DFT (r2SCAN) gives O diffusion along the (11-24)[1-100] symmetric tilt grain boundary in hcp Ru (remark: this method missed its lab check) a migration barrier of the interstitial O (along [1-100]) of 1.33 eV and a migration barrier of the interstitial O (along [22-4-3]) of 1.30 eV.